Calculated properties

At the DFT (r2SCAN) level, Hf5Rh4Pd [P4/mmm, #123] shows a N(E_F) of 0.71 per eV per atom. According to r²SCAN+rVV10, Ba2SnBi2 [Immm, #71] has an average volume per atom of 38 Å^3/atom. According to DFT (r2SCAN), Y2Au3In [Fmmm] has an average QTAIM charge of Y of 1.76 e, an average QTAIM charge of Au of -1.13 e and an average QTAIM charge of In of -0.12 e. According to r²SCAN + SOC, Ca2MnCu3Ge4 [P-4m2] has a magnetocrystalline anisotropy constant of -0.13 MJ/m³, a magnetic anisotropy energy (MAE) of -0.14 meV per magnetic atom and a magnetic polarization J (spin only) of 0.22 T.